With r2SCAN meta-GGA, we obtain for cubic perovskite KPaO3 a theoretical band gap of 3.5 eV.

Calculations on Eu2CuAlSn2 (space group P3m1) with r2SCAN+rVV10 yield a bulk modulus K of 49 GPa.

Calculations on Cs2HfBr6 (space group P63mc) with r2SCAN+rVV10 yield an E_f of -1.9 eV/atom. When Cs2HfBr6 (Fm-3m) is measured, the formation enthalpy is -1793 kJ/mol (298 K).

With r2SCAN meta-GGA, we obtain for ThFeH8 (space group Amm2) an E_f of -0.2 eV/atom.

With r2SCAN+U, we obtain for the yttrium iron chromium oxide Y2FeCrO6 (space group #14) a calculated density of 5.70 g/cm^3 and an E_hull (compound itself excluded from the hull) of 6 meV/atom.

With HSE06 hybrid DFT, we obtain for CsFeO2 (space group I-42d) a theoretical direct band gap of 4.88 eV and a calculated density of 4.94 g/cm^3.

Calculations on TiNi6Ga intermetallic (space group #123) with r2SCAN meta-GGA (remark: the magnetic order is undecided) yield a max. atomic moment of 0.19 μ_B, a spontaneous magnetization of 0.08 T, an absolute spin polarisation at the Fermi level of 70 % and an energy of the lowest non-ferromagnetic order relative to the ferromagnetic state of 3 meV per magnetic atom.

Calculations on Zr4PtSi4 (space group C2/m) with the RPA on formation and cohesion (on PBEsol's orbitals) (remark: from hcp Zr) yield an energy of formation from the elements within the RPA of -1.02 eV/atom.